Relaxed structures from a DFT study of these cases:
- bulk wurtzite Al0.67Sc0.33N; ordered alloy with zigzag chains of the rarer cation, stress-free
- bulk fcc Pt; stress-free
- bulk hcp Ti; stress-free
- a shorted capacitor of wurtzite Al0.67Sc0.33N (0001) on Pt(111) and under Ti(0001); 8 cation planes thick, ordered alloy with zigzag chains of the rarer cation, fcc Pt and hcp Ti strained to fit the film, single domain

They can include metastable forms, forms that only their symmetry keeps from distorting, and reference structures, such as a clean host or a free molecule. Many lattices were held, and may come from another functional. Learned potentials proposed many of the starting structures, and made any amorphous part.

A periodic stack of film and electrode (16 Al, 24 N, 20 Pt, 8 Sc and 24 Ti atoms), relaxed in r2SCAN+rVV10 with its third lattice vector free:
92
Lattice="5.6364 0 0 -2.8182 4.9051 0 -0.2201 -0.8976 45.9358" pbc="T T T"
Al 2.839 1.655 0.017
Al 0.02 3.216 0.021
N 2.92 1.768 1.907
N 0.102 3.103 1.909
N 5.504 -0.017 2.027
Sc 1.944 -0.017 2.349
Al -0.932 1.648 2.462
Al 1.887 3.222 2.462
N -1 1.752 4.355
N 1.818 3.118 4.355
N 2.035 -0.017 4.551
Sc -0.043 -0.018 4.858
Al 2.852 1.663 4.918
Al 0.034 3.208 4.918
N 2.933 1.763 6.807
N 0.114 3.107 6.807
N 5.522 -0.018 7.068
Sc 1.99 -0.017 7.308
Al -0.933 1.68 7.402
Al 1.885 3.189 7.401
N -1.021 1.79 9.284
N 1.799 3.08 9.282
N 2.066 -0.016 9.526
Sc -0.059 -0.018 9.686
Al 2.858 1.677 9.899
Al 0.041 3.194 9.894
N -0.154 -0.018 11.825
N 2.931 1.789 11.802
N 0.114 3.084 11.793
Sc 1.917 -0.02 12.137
Al -0.914 1.616 12.338
Al 1.898 3.258 12.341
N 2.042 -0.014 14.279
N -0.964 1.694 14.253
N 1.847 3.184 14.27
Al 2.841 1.631 14.675
Al -0.002 3.246 14.711
Sc 0.066 -0.004 15.021
Al 1.641 2.534 16.951
Al -1.154 2.415 17.166
Sc 2.784 0.054 17.491
Ti -0.118 -0.094 18.495
N -1.201 3.584 18.749
Ti 0.739 2.795 19.37
N 3.705 -0.074 19.523
Ti 3.782 1.968 19.82
N 0.111 1.09 20.221
Ti 1.81 -0.046 20.401
Ti 4.597 -0.349 21.383
Ti 0.353 2.021 21.965
Ti 3.136 2.04 22.618
Ti -0.845 4.387 22.922
Ti -0.348 0.71 24.291
Ti 1.199 3.197 24.468
Ti 2.511 0.747 25.218
Ti -1.611 3.163 25.19
Ti 4.688 -0.467 26.912
Ti 0.419 1.935 26.951
Ti 1.881 -0.502 27.639
Ti 3.222 1.986 27.624
Ti -0.272 0.712 29.548
Ti 1.137 3.169 29.614
Ti 2.549 0.716 29.994
Ti -1.663 3.183 29.995
Ti 2.517 4.025 32.049
Ti 1.102 1.563 32.051
Ti 3.976 1.541 32.167
Ti -0.249 3.996 32.188
Pt 1.122 -0.07 34.198
Pt 3.963 -0.079 34.232
Pt -0.268 2.367 34.228
Pt 2.53 2.385 34.192
Pt 3.963 1.562 36.549
Pt 1.152 1.563 36.555
Pt -0.271 4.017 36.552
Pt 2.557 4.014 36.554
Pt -0.266 0.746 38.815
Pt 2.555 0.736 38.802
Pt -1.669 3.194 38.811
Pt 1.144 3.187 38.802
Pt 3.906 -0.105 41.018
Pt 1.172 -0.024 41.043
Pt 2.61 2.322 41.018
Pt -0.253 2.38 41.094
Pt 2.553 3.993 43.048
Pt 4.07 1.413 43.368
Pt 1.252 1.666 43.371
Pt -0.425 3.976 43.461
N 4.362 0.932 45.389
N 1.543 2.143 45.391
N -0.928 3.991 45.607
Sc 2.561 3.989 45.695

A periodic stack of film and electrode (16 Al, 24 N, 20 Pt, 8 Sc and 24 Ti atoms), relaxed in r2SCAN+rVV10 with its third lattice vector free:
92
Lattice="5.6364 0 0 -2.8182 4.9051 0 0.4367 2.2855 46.2239" pbc="T T T"
Al 0.225 3.079 0.006
Al 2.793 1.768 0.07
N 2.928 1.842 1.911
N 0.114 3.1 1.859
N 2.663 4.932 1.892
Sc -0.898 4.913 2.305
Al 4.714 1.663 2.472
Al 1.895 3.297 2.475
N 4.646 1.791 4.343
N 1.822 3.18 4.345
N -0.783 4.933 4.467
Al 2.85 1.702 4.934
Al 0.032 3.265 4.945
Sc 2.792 4.937 4.927
N 2.925 1.807 6.817
N 0.106 3.164 6.824
N 2.707 4.938 7.048
Sc -0.841 4.939 7.414
Al 4.703 1.72 7.453
Al 1.887 3.25 7.452
N 4.623 1.819 9.325
N 1.806 3.15 9.324
N -0.773 4.937 9.54
Sc 2.762 4.937 9.879
Al 2.852 1.721 9.963
Al 0.034 3.249 9.962
N 2.931 1.822 11.831
N 0.113 3.146 11.831
N 2.685 4.936 12.013
Sc -0.852 4.936 12.358
Al 4.704 1.713 12.465
Al 1.885 3.254 12.466
N 4.631 1.814 14.338
N 1.814 3.153 14.34
N -0.765 4.935 14.476
Sc 2.791 4.937 14.867
Al 2.849 1.699 14.957
Al 0.03 3.266 14.955
N 2.915 1.795 16.836
N 0.098 3.168 16.834
N 2.683 4.938 16.986
Al 4.702 1.703 17.467
Al 1.888 3.266 17.455
Sc -0.864 4.932 17.508
Pt 4.508 2.547 19.851
Pt 1.699 2.578 19.869
Pt 0.302 5.016 19.94
Pt 3.104 5.024 19.881
Pt 0.281 1.726 22.168
Pt 3.107 1.738 22.185
Pt -1.13 4.184 22.17
Pt 1.708 4.174 22.196
Pt 0.295 3.363 24.393
Pt 3.126 3.366 24.419
Pt -1.11 5.828 24.419
Pt 1.709 5.811 24.425
Pt 4.54 2.548 26.652
Pt 1.712 2.55 26.657
Pt 0.302 4.995 26.655
Pt 3.132 5.002 26.657
Pt 0.299 1.725 29.02
Pt 3.137 1.742 28.981
Pt -1.11 4.179 29.015
Pt 1.731 4.192 28.973
Ti 1.732 2.569 31.041
Ti 0.323 5.02 31.027
Ti 4.494 2.534 31.168
Ti 3.086 4.98 31.167
Ti 0.319 3.398 33.211
Ti -1.087 5.836 33.211
Ti 1.722 5.832 33.622
Ti 3.144 3.383 33.657
Ti 1.015 2.169 35.561
Ti -0.36 4.64 35.582
Ti 3.839 2.188 36.3
Ti 2.453 4.613 36.271
Ti 0.343 3.387 37.984
Ti -1.157 5.828 38.014
Ti 1.642 5.829 38.794
Ti 3.233 3.386 38.901
Ti 0.971 2.184 40.241
Ti -0.27 4.701 40.667
Ti 2.521 4.656 41.269
Ti 3.941 2.284 41.75
Ti 0.971 2.508 42.731
N 2.726 3.644 42.94
Ti -0.912 4.492 43.624
N 4.807 2.397 43.663
Ti 2.133 5.268 44.019
N -1.562 6.188 44.404
Ti 2.987 2.319 44.451
Sc 5.821 2.435 45.846
